Relaxed structures from a DFT study of interstitial O near the interface of Hf0.5Zr0.5O2/SiO2 on Si(001)

They can include metastable forms and reference structures, such as a clean host or a free molecule. Learned potentials proposed many of the starting structures, and made any amorphous part.

A periodic cell (H8Hf34O261Si244Zr32, charge -2), relaxed in HSE06:
579
Lattice="10.8885 10.8885 0 -10.8885 10.8885 0 1.0861 -0.355 38.0228" pbc="T T T"
O -2.557 8.113 0.236
O -8.025 13.612 0.18
O 2.865 13.612 0.188
O -2.56 19 0.234
Si -1.412 9.263 0.267
Si -6.848 14.736 0.293
Si 4.04 14.738 0.3
Si -1.418 20.153 0.263
Si 1.603 1.724 0.424
Si 2.018 7.049 0.37
Si -6.769 9.393 0.444
Si 4.118 9.389 0.443
Si 1.606 12.611 0.433
Si 2.017 17.943 0.377
Si -3.674 6.97 0.504
Si -3.678 17.857 0.502
Si -1.702 3.571 0.629
Si -3.375 12.678 0.582
Si 7.514 12.681 0.581
Si -1.702 14.456 0.631
Si 0.256 8.142 1.549
Si 0.252 19.035 1.549
Si -8.052 10.943 1.635
Si 2.839 10.94 1.638
Si 3.033 5.458 1.721
Si -2.396 10.9 1.721
Si 8.49 10.901 1.72
Si -5.208 13.666 1.668
Si 5.681 13.667 1.671
Si 3.031 16.349 1.725
Si -2.57 5.382 1.813
Si -5.242 8.189 1.759
Si 5.645 8.187 1.759
Si -2.572 16.27 1.81
Si 0.11 2.756 1.863
Si 0.11 13.644 1.868
Si -1.091 6.791 3.002
Si -9.354 9.53 3.004
Si 1.536 9.527 3.006
Si -6.608 12.266 2.989
Si 4.281 12.265 2.99
Si -1.093 17.68 3.001
Si 1.568 4.154 3.073
Si -6.541 6.798 3.133
Si 4.347 6.796 3.133
Si -3.844 9.568 3.055
Si 7.043 9.568 3.054
Si 1.567 15.044 3.076
Si -1.099 1.287 3.198
Si -3.957 4.104 3.168
Si -1.099 12.176 3.201
Si -3.957 14.992 3.167
Si -2.533 2.703 4.443
Si 0.22 5.483 4.445
Si -7.971 8.187 4.391
Si -2.474 8.16 4.377
Si 2.918 8.185 4.393
Si -5.251 10.911 4.391
Si 5.638 10.911 4.392
Si -7.954 13.626 4.386
Si -2.534 13.592 4.444
Si 2.935 13.626 4.386
Si 0.219 16.374 4.446
Si -2.476 19.049 4.376
Si -5.241 5.464 4.542
Si -10.626 10.831 4.5
Si 0.262 10.83 4.502
Si -5.241 16.351 4.543
Si -1.15 4.087 5.777
Si 4.257 4.077 5.811
Si -3.826 6.831 5.808
Si 1.573 6.839 5.786
Si -6.598 9.539 5.765
Si -1.146 9.492 5.802
Si 4.292 9.539 5.766
Si -3.902 12.247 5.787
Si 6.988 12.247 5.786
Si -9.278 12.255 5.791
Si 1.611 12.256 5.792
Si -1.15 14.976 5.778
Si 4.257 14.967 5.81
Si -3.826 17.72 5.808
Si 1.574 17.73 5.785
Si -1.146 20.381 5.801
Si 0.217 2.722 7.136
Si 2.914 5.467 7.142
Si -5.223 8.186 7.141
Si 5.666 8.187 7.143
Si -2.521 10.88 7.12
Si 8.369 10.881 7.119
Si -5.247 13.613 7.147
Si 0.218 13.612 7.137
Si 5.642 13.613 7.144
Si 2.914 16.357 7.142
Si -2.492 5.443 7.167
Si 0.211 8.152 7.17
Si -7.933 10.901 7.164
Si 2.957 10.902 7.164
Si -2.491 16.332 7.169
Si 0.212 19.042 7.171
Si -1.169 1.358 8.481
Si -3.885 4.078 8.502
Si 1.563 4.109 8.494
Si -6.59 6.806 8.496
Si -1.142 6.8 8.54
Si 4.3 6.805 8.496
Si -9.313 9.525 8.503
Si -3.859 9.542 8.506
Si 1.575 9.524 8.501
Si 7.033 9.542 8.507
Si -1.168 12.245 8.48
Si -6.573 12.262 8.528
Si 4.319 12.263 8.528
Si -3.883 14.965 8.503
Si 1.565 14.999 8.495
Si -1.139 17.689 8.541
Si 2.955 2.779 9.842
Si 0.172 10.862 9.831
Si 11.06 10.864 9.833
Si 2.958 13.669 9.841
Si -5.238 5.44 9.867
Si 0.209 5.433 9.89
Si 5.653 5.44 9.866
Si -7.933 8.177 9.865
Si -2.522 8.168 9.881
Si 2.955 8.176 9.862
Si 8.372 8.171 9.882
Si -5.193 10.908 9.874
Si 5.699 10.908 9.873
Si -2.535 13.591 9.862
Si 8.349 13.592 9.86
Si 0.213 16.324 9.893
Si 1.561 1.377 11.079
Si 1.567 12.261 11.073
Si -1.207 4.081 11.205
Si -3.901 6.81 11.227
Si 1.586 6.813 11.217
Si 6.997 6.806 11.223
Si -6.532 9.532 11.205
Si 4.361 9.527 11.2
Si -1.197 14.966 11.206
Si 1.59 17.703 11.223
Si 4.319 4.098 11.273
Si -1.182 9.529 11.263
Si 9.709 9.534 11.268
Si -3.861 12.242 11.292
Si 7.026 12.244 11.294
Si 4.319 14.989 11.278
Si 0.17 2.65 12.44
Si -7.918 10.975 12.408
Si 2.972 10.967 12.4
Si 0.183 13.531 12.438
Si -2.559 5.455 12.587
Si 2.968 5.51 12.604
Si -5.208 8.176 12.64
Si 0.215 8.16 12.577
Si 5.69 8.172 12.631
Si -2.545 16.344 12.585
Si 2.968 16.4 12.614
Si 0.224 19.057 12.582
Si -2.558 10.839 12.696
Si 8.331 10.845 12.7
Si -5.207 13.618 12.666
Si 5.674 13.612 12.671
Si 1.527 4.045 13.706
Si -9.22 9.606 13.744
Si 1.673 9.588 13.727
Si 1.54 14.921 13.714
Si -1.167 6.812 13.937
Si -6.611 12.209 13.936
Si -1.099 12.193 13.92
Si 4.273 12.193 13.938
Si 9.779 12.209 13.933
Si -1.15 17.701 13.936
Si 4.266 6.908 14.042
Si -3.869 15.003 14.039
Si 7 15.009 14.046
Si -6.639 6.924 14.058
Si 7.007 9.471 14.15
Si -3.884 9.473 14.155
Si 2.619 2.531 15.075
Si 0.039 5.176 15.071
Si 2.613 13.392 15.089
Si 0.055 16.061 15.069
Si 0.561 0.187 15.162
Si -2.175 2.958 15.205
Si -7.608 8.787 15.223
Si 3.279 8.751 15.201
Si -5.787 10.407 15.231
Si 5.094 10.385 15.228
Si 0.558 11.041 15.153
Si -2.154 13.833 15.191
Si -5.054 5.766 15.343
Si 5.862 5.764 15.331
Si -2.654 7.84 15.483
Si 8.253 7.85 15.472
O 1.561 1.401 15.586
O 1.55 12.258 15.575
O -1.039 14.956 15.631
O -1.052 4.074 15.657
O -3.836 6.761 15.776
O 7.073 6.768 15.754
H 0.854 16.681 16.145
H 0.826 5.798 16.155
O 3.022 3.349 16.413
O 3.012 14.169 16.447
O 0.331 10.21 16.541
O -2.693 13.049 16.508
O 8.164 13.082 16.535
O 2.484 8.596 16.648
H -5.503 10.831 16.63
H 5.375 10.808 16.628
O 0.325 21.15 16.56
O 5.129 5.429 16.739
O 5.081 16.306 16.74
O 2.506 19.573 16.689
O -1.969 19.022 16.943
O -1.98 8.108 16.955
Si 1.309 9.336 17.524
Si 1.296 20.275 17.546
O -4.467 14.373 17.803
O 6.456 14.466 17.865
O -0.853 16.838 17.922
Si 2.57 3.413 17.97
O -0.872 5.936 17.981
Si -3.05 13.597 18
Si 7.833 13.63 18.029
Si 2.52 14.25 17.997
O 1.051 4.018 18.09
O 1.013 14.88 18.07
Si -5.562 15.509 18.124
Si 5.27 15.53 18.145
Si -1.103 7.526 18.211
O 0.346 8.239 18.213
Si -1.09 18.412 18.191
O 0.35 19.153 18.206
O -1.745 14.464 18.43
O -1.687 3.505 18.49
O 3.821 4.233 18.625
O 2.049 10.23 18.634
O -8.247 12.819 18.575
O 2.555 12.789 18.642
O 3.787 15.07 18.634
Si -0.411 4.526 18.657
O -8.921 10.296 18.695
Si -0.435 15.432 18.657
O -3.473 12.379 18.941
O 7.402 12.445 19.007
O 6.031 5.481 19.292
O -5.003 5.553 19.326
Si 1.972 11.584 19.549
Si -8.839 11.681 19.544
O -1.868 7.772 19.635
O -1.848 18.647 19.618
O 0.423 11.898 19.823
O 0.542 1.285 19.903
O -4.421 10.069 19.913
O 6.615 10.123 20.006
O -0.207 4.779 20.223
Si -3.454 11.37 20.2
O -0.19 15.759 20.193
O -1.913 10.887 20.342
Si 7.498 11.467 20.287
O 9.1 11.193 20.423
Si -4.568 5.206 20.855
O 2.807 11.439 20.907
O -7.972 11.523 20.883
Si -0.772 11.917 20.911
Si -4.54 16.126 20.863
O -1.423 13.369 21.049
Si -0.534 1.066 21.066
O -3.114 4.566 21.113
Si -1.713 8.05 21.237
Si -1.662 18.895 21.224
Hf -4.953 8.821 21.319
Hf 5.957 8.848 21.358
O -5.654 15.084 21.45
O -3.11 15.662 21.39
O -4.565 6.687 21.528
O 6.205 6.735 21.482
O 5.227 15.066 21.492
O -0.518 8.969 21.625
O -3.892 12.024 21.604
O -0.537 19.922 21.566
O 3.222 5.811 21.735
O 7.074 12.117 21.689
O 3.212 16.654 21.719
Zr -1.211 4.512 21.848
O -0.893 2.455 21.887
O 4.098 8.299 21.942
Zr -1.048 15.227 21.874
O -6.765 8.229 21.956
O -3.077 8.615 22.018
O 7.84 8.552 21.988
O -1.609 6.631 22.083
O -1.493 17.532 22.107
O 1.556 18.683 22.133
O 2.832 3.197 22.213
Si 3.866 4.418 22.243
O 1.511 7.725 22.246
O 2.814 14.015 22.191
O -0.194 11.332 22.344
Si 3.828 15.251 22.258
O 0.112 0.337 22.361
Si 2.983 7.241 22.442
Si 2.971 18.077 22.425
O -5.521 10.276 22.612
O 5.365 10.324 22.63
Hf 3.14 11.94 22.81
Hf -7.752 11.966 22.806
O 0.127 13.926 22.863
Zr 0.681 20.169 23.12
O 0.364 4.805 23.182
Zr 0.657 9.325 23.175
O 0.544 16.19 23.187
Zr -3.285 17.448 23.209
O -8.313 10.023 23.306
O 2.572 9.976 23.344
Zr -3.347 6.666 23.37
Hf -4.304 11.753 23.518
Hf 6.564 11.776 23.586
O -5.995 12.844 23.589
O 4.876 12.864 23.613
O 1.579 1.856 23.755
O 3.847 4.626 23.899
O -4.456 5.034 23.868
O 3.773 15.475 23.903
O -4.411 15.901 23.896
Hf -0.468 1.604 23.968
O -2.064 4.92 23.965
O 5.87 7.612 24.035
O 1.743 12.537 23.991
O -2.469 12.879 23.964
O 8.394 12.924 24.044
O -1.978 15.75 23.968
O 3.331 7.234 24.109
O -5.057 7.614 24.106
Hf -0.425 12.472 24.054
Hf 1.632 14.716 24.117
O 3.29 18.104 24.096
Hf 1.841 3.862 24.218
Zr -6.478 9.215 24.163
Zr 4.442 9.213 24.186
O 0.573 7.86 24.717
Zr -0.468 17.042 24.708
O 0.573 18.846 24.715
Zr -0.468 6.072 24.755
O -2.187 7.486 24.814
O -0.154 10.559 24.808
O 10.606 10.708 24.791
O -2.252 18.327 24.773
O -4.649 10.178 24.906
O 6.32 10.162 24.902
Hf 5.061 5.967 25.032
Zr -3.333 14.522 25.036
Hf 4.972 16.804 25.018
O -7.179 11.252 25.114
Zr 7.479 14.538 25.074
O 3.828 11.163 25.164
O 0.11 3.097 25.308
O 0.113 14.021 25.408
O 1.367 5.504 25.488
O -4.292 12.591 25.535
O 6.546 12.607 25.569
O 1.32 16.439 25.573
Zr -6.333 13.129 25.74
Zr 4.459 13.15 25.721
O 2.71 3.034 25.934
O 2.679 13.977 25.976
O -5.28 14.931 25.997
O 5.559 14.936 25.995
Hf 2.147 7.341 26.05
O -7.201 8.808 26.073
O 3.717 8.762 26.103
Hf 2.116 18.219 26.07
O -4.194 6.293 26.365
O 6.658 6.329 26.405
O -1.115 6.03 26.637
O 3.749 6.041 26.555
O -2.255 9.776 26.558
O 8.621 9.782 26.572
O 3.758 16.977 26.589
O -1.149 16.967 26.656
Hf -2.594 7.607 26.817
Hf 8.287 7.599 26.779
Hf -0.328 10.438 26.825
Hf 10.529 10.467 26.828
Zr -4.04 10.673 26.764
Zr 6.836 10.684 26.776
O 1.46 0.81 26.923
O 1.264 20.049 26.947
O -2.917 3.779 26.972
O 1.3 9.132 26.952
Zr -7.862 10.506 26.954
Zr 3.055 10.489 26.975
O 1.489 11.681 26.956
O -2.893 14.659 26.958
O -0.95 1.498 27.129
O -0.948 12.35 27.09
Hf 0.926 2.744 27.198
Hf 0.976 13.642 27.217
O -6.176 11.829 27.384
O 4.67 11.884 27.424
O -4.357 8.846 27.616
O 6.49 8.872 27.617
Zr -4.4 4.973 27.942
Zr -4.389 15.832 27.932
O 1.879 6.875 28.104
O -0.913 7.951 28.078
O 1.899 17.812 28.14
O -0.933 18.866 28.098
O -3.617 12.051 28.211
O 7.264 12.066 28.229
O -0.503 3.953 28.258
O -0.501 14.837 28.272
O 2.247 3.782 28.382
Hf -1.998 13.412 28.419
Hf 8.864 13.427 28.446
O 2.245 14.708 28.436
Zr 3.359 5.497 28.538
O -5.979 14.589 28.533
O -2.858 6.204 28.597
O 4.903 14.627 28.554
Zr 3.356 16.413 28.575
O -2.879 17.078 28.613
Hf -0.924 5.901 28.784
Hf -0.943 16.796 28.761
O 5.19 6.439 28.913
O -5.678 6.461 28.921
O -8.116 9.743 28.95
O -0.254 10.343 28.938
O 10.609 10.377 28.934
Zr 0.838 8.534 29.046
O 2.794 9.704 28.963
Zr 0.803 19.435 29.044
Zr -5.279 12.793 29.241
Zr 5.586 12.815 29.234
O 0.91 1.899 29.45
Hf -5.101 8.381 29.449
Hf 5.775 8.365 29.44
O 0.927 12.78 29.467
O -3.589 14.352 29.464
O 7.289 14.382 29.479
O -5.484 10.499 29.702
O 5.398 10.495 29.708
O -7.149 12.416 29.962
O 3.74 12.42 29.995
O 0.164 6.964 30.193
O 0.148 17.854 30.193
Hf 2.363 2.987 30.267
O -1.64 12.758 30.32
O 9.24 12.783 30.34
Hf 2.367 13.882 30.295
O 2.888 5.116 30.441
O 7.375 8.247 30.455
O -3.499 8.251 30.457
O 2.919 16.025 30.478
Hf -7.281 10.392 30.582
Hf 3.617 10.385 30.596
Zr -0.001 11.395 30.646
Zr 10.876 11.405 30.647
O -1.34 4.664 30.84
O -1.349 15.535 30.861
O -6.453 8.513 30.981
O 4.442 8.505 30.99
O 0.919 9.374 30.971
O 0.891 20.275 30.968
O -5.034 13.398 31.327
O 5.845 13.422 31.336
Zr -2.962 14.147 31.451
Zr 7.912 14.155 31.467
O 1.976 0.873 31.684
O 1.069 3.7 31.738
O 1.977 11.752 31.703
O 1.069 14.601 31.749
Si -0.297 4.51 32.047
Si 7.712 8.447 32.014
Si -3.162 8.45 32.017
O 3.519 3.402 32.14
Si -0.303 15.399 32.063
O -3.793 4.968 32.184
Hf 0.283 7.879 32.205
O 3.506 14.29 32.171
O -3.802 15.838 32.174
Hf 0.266 18.768 32.197
O 2.414 7.233 32.339
O -1.703 7.895 32.287
O 2.402 18.13 32.345
O -1.719 18.781 32.289
O -3.408 9.996 32.401
O 7.464 9.99 32.404
O -0.989 11.025 32.377
O 9.881 11.028 32.373
Zr 2.523 5.203 32.53
Zr 2.513 16.098 32.546
Si -6.048 13.507 32.593
Si 4.837 13.512 32.606
O 0.354 5.832 32.694
O -3.052 12.637 32.727
O 7.816 12.635 32.732
O 0.344 16.726 32.706
O -7.658 9.867 32.784
O 3.247 9.862 32.798
O -4.353 7.634 32.853
O 6.525 7.622 32.853
O 4.76 5.979 33.049
Hf -6.819 7.984 33.02
Hf 4.083 7.975 33.022
Si -2.46 11.173 33.01
Si 8.411 11.17 33.01
O -6.621 12.038 33.001
O 4.274 12.039 33.013
Si -8.127 11.387 33.071
Si 2.77 11.382 33.085
O 4.762 16.884 33.056
O -1.075 3.61 33.187
Si -4.484 5.988 33.189
Si 6.404 5.971 33.182
O -1.066 14.494 33.206
O -5.453 14.219 33.94
O 0.32 8.718 34.018
O 5.436 14.227 33.951
O 0.306 19.61 34.013
O 1.939 0.804 34.396
O 1.947 11.685 34.411
O 2.451 5.243 34.499
O 2.454 16.141 34.514
O -3.677 5.876 34.608
O -2.614 10.984 34.637
O 8.265 10.982 34.637
O -3.672 16.75 34.599
Si -0.875 3.455 34.831
Si -0.871 14.341 34.847
O 3.443 7.655 34.902
O 3.439 18.559 34.904
O 0.644 2.898 35.205
O 0.648 13.783 35.218
O 3.502 2.544 35.448
O -1.239 4.92 35.403
O -1.601 7.473 35.358
Si -0.107 8.15 35.448
O -2.06 13.408 35.383
O 8.827 13.409 35.369
O -1.236 15.806 35.418
O -1.606 18.359 35.356
Si -0.115 19.043 35.444
Si 1.975 1.958 35.536
Si 2.475 6.495 35.515
Si 1.979 12.843 35.547
O 3.503 13.436 35.458
Si -5.764 13.696 35.46
Si 5.125 13.701 35.469
Si 2.474 17.398 35.522
Si -2.383 6.075 35.571
Si 7.831 12.156 35.65
O -4.665 12.486 35.617
O 6.223 12.49 35.624
Si -2.384 16.959 35.57
Si -3.055 12.153 35.652
O 0.971 7.013 35.84
O 0.969 17.914 35.842
O -0.07 9.229 36.701
O -5.443 14.692 36.719
O 5.446 14.697 36.728
O -0.082 20.123 36.698
O 1.892 1.255 37
O 2.903 5.92 36.983
O 1.896 12.139 37.01
O 2.901 16.82 36.988
O -3.008 6.013 37.073
O -3.018 16.904 37.07
O -2.732 11.687 37.16
O 8.163 11.694 37.157
H -0.132 3.646 37.327
H -5.035 9.612 37.259
H 5.852 9.611 37.259
H -0.128 14.533 37.331
O -6.77 7.911 38.004
O 4.117 7.907 37.998
